Relaxed structures from a DFT study of Ta(NtBu)(NEt2)3 adsorbed on bare rutile TiO2(110)

They can include metastable forms and reference structures, such as a clean host or a free molecule. Learned potentials proposed many of the starting structures, and made any amorphous part.

A slab (H16O104Ti48), relaxed in r2SCAN+rVV10 with the first 72 atoms held:
168
Lattice="13.4659 0 0 -6.2412 11.3637 0 0 0 27" pbc="T T F"
H 0.753 0.41 5
H 3.339 1.83 5
H 5.926 3.251 5
H 8.512 4.671 5
H -2.368 6.092 5
H 0.219 7.512 5
H 2.805 8.933 5
H 5.391 10.353 5
H 6.344 0.696 5.433
O 2.668 1.247 5.391
H 8.93 2.116 5.433
O 5.254 2.667 5.391
H 11.517 3.537 5.433
O 7.84 4.088 5.391
H 0.637 4.957 5.433
O 10.427 5.508 5.391
H 3.224 6.378 5.433
O -0.453 6.929 5.391
H 5.81 7.798 5.433
O 2.134 8.349 5.391
H 8.396 9.219 5.433
O 4.72 9.77 5.391
H -2.483 10.639 5.433
O 7.306 11.19 5.391
O 6.733 0 6.001
O 9.319 1.421 6.001
O -1.56 2.841 6.001
O 1.026 4.261 6.001
O 3.612 5.682 6.001
O 6.199 7.102 6.001
O -4.681 8.523 6.001
O -2.095 9.943 6.001
Ti 0 0 7.27
O 11.562 0.402 7.27
Ti 8.026 0.71 7.27
O 4.49 1.019 7.27
Ti 2.586 1.421 7.27
O 0.682 1.822 7.27
Ti 10.612 2.131 7.27
O 7.077 2.439 7.27
Ti 5.173 2.841 7.27
O 3.269 3.243 7.27
Ti -0.267 3.551 7.27
O 9.663 3.86 7.27
Ti 7.759 4.261 7.27
O 5.855 4.663 7.27
Ti 2.319 4.972 7.27
O -1.217 5.28 7.27
Ti -3.121 5.682 7.27
O 8.441 6.084 7.27
Ti 4.905 6.392 7.27
O 1.37 6.7 7.27
Ti -0.534 7.102 7.27
O -2.438 7.504 7.27
Ti 7.492 7.813 7.27
O 3.956 8.121 7.27
Ti 2.052 8.523 7.27
O 0.148 8.925 7.27
Ti -3.388 9.233 7.27
O 6.542 9.541 7.27
Ti 4.638 9.943 7.27
O 2.735 10.345 7.27
Ti -0.801 10.653 7.27
O -4.337 10.962 7.27
O 6.733 0 8.538
O 9.319 1.421 8.538
O -1.56 2.841 8.538
O 1.026 4.261 8.538
O 3.612 5.682 8.538
O 6.199 7.102 8.538
O -4.681 8.523 8.538
O -2.095 9.943 8.538
O 2.605 1.405 9.309
O 5.191 2.826 9.309
O 7.777 4.247 9.309
O -3.102 5.667 9.309
O -0.516 7.088 9.308
O 2.071 8.508 9.308
O 4.657 9.928 9.309
O -6.222 11.348 9.309
Ti 1.311 0.698 10.469
Ti 3.907 2.102 10.469
Ti 6.493 3.523 10.469
Ti 9.073 4.954 10.469
Ti -1.806 6.373 10.469
Ti 0.783 7.79 10.469
Ti 3.373 9.202 10.47
Ti 5.954 10.633 10.47
O 4.832 0.409 10.565
O 11.248 0.988 10.554
O 7.418 1.829 10.565
O 0.367 2.408 10.552
O 10.005 3.249 10.565
O 2.953 3.829 10.554
O -0.875 4.671 10.565
O 5.54 5.249 10.554
O 1.712 6.09 10.565
O 8.127 6.67 10.554
O 4.298 7.511 10.565
O -2.754 8.09 10.554
O 6.884 8.931 10.565
O -0.167 9.51 10.553
O -3.994 10.352 10.566
O 2.42 10.931 10.554
Ti 9.339 1.398 10.69
Ti -1.547 2.826 10.689
Ti 1.045 4.244 10.689
Ti 3.633 5.653 10.689
Ti 6.219 7.079 10.689
Ti -4.665 8.51 10.689
Ti -2.08 9.923 10.689
Ti 0.515 11.336 10.69
O 2.6 1.412 11.847
O 5.186 2.832 11.847
O 7.773 4.253 11.847
O -3.107 5.674 11.847
O -0.521 7.094 11.847
O 2.065 8.514 11.847
O 4.652 9.934 11.848
O -6.228 11.355 11.847
O 9.335 1.403 12.53
O -1.544 2.824 12.53
O 1.043 4.242 12.53
O 3.629 5.664 12.531
O 6.216 7.084 12.531
O -4.665 8.506 12.531
O -2.077 9.925 12.531
O 0.509 11.346 12.531
Ti 2.601 1.408 13.642
Ti 5.188 2.828 13.642
Ti 7.774 4.248 13.642
Ti -3.106 5.669 13.642
Ti -0.519 7.09 13.642
Ti 2.067 8.51 13.643
Ti 4.654 9.93 13.643
Ti -6.226 11.351 13.643
O 11.602 0.344 13.967
Ti 8.042 0.696 14.018
O 4.482 1.048 13.96
O 0.722 1.764 13.967
Ti 10.628 2.117 14.019
O 7.068 2.469 13.961
O 3.309 3.184 13.968
Ti -0.252 3.538 14.018
O 9.654 3.889 13.96
O 5.895 4.605 13.967
Ti 2.335 4.958 14.018
O -1.225 5.31 13.959
O 8.481 6.025 13.967
Ti 4.921 6.378 14.018
O 1.361 6.73 13.96
O -2.398 7.446 13.967
Ti 7.507 7.799 14.018
O 3.947 8.151 13.961
O 0.188 8.866 13.968
Ti -3.373 9.22 14.018
O 6.534 9.571 13.961
O 2.775 10.286 13.967
Ti -0.786 10.639 14.018
O -4.346 10.992 13.96
O 9.334 1.407 15.08
O -1.546 2.829 15.079
O 1.04 4.249 15.079
O 3.627 5.669 15.08
O 6.213 7.09 15.079
O -4.666 8.511 15.08
O -2.08 9.931 15.079
O 0.507 11.351 15.079
